Crystal & Symmetry & System & Theory & Remark & Distance from the S atom to its nearest neighbour, As (charge 0) [Å] & Displacement of the S atom from the lattice site (charge 0) [Å] & Distance from the S atom to its nearest neighbour, As (charge -2) [Å] & Displacement of the S atom from the lattice site (charge -2) [Å] \\
\hline
As₂Se₃ & C2/m & S-on-Se substitution, Wyckoff position 4i, 3-fold coordinated by As, average bond length 2.64 Å & HSE06 & this charge state isn't settled & 2.22 & 0.17 & 2.30 & 0.32 \\